DFT results

TASK predicts that V_O with added F near the a-HfO₂/a-SiO₂ interface (depth in a-HfO₂ = 2.7 Å, relative to interface 1) (remark: one site in one model; a metastable level in HSE06; the glass itself may hold the carrier; the same calculation in HSE06 missed its lab check) has a (+1/0) charge transition level above the VBM of amorphous HfO₂ of 4.38 eV.
HSE06 hybrid DFT predicts that an O vacancy with added H near the interface of amorphous HfO2 on amorphous Al2O3 (1.9 Å into the amorphous HfO2 from interface 1) (remark: one site in one model; this method missed its lab check) has a (+1/-1) charge transition level above the VBM of amorphous HfO₂ of 4.30 eV.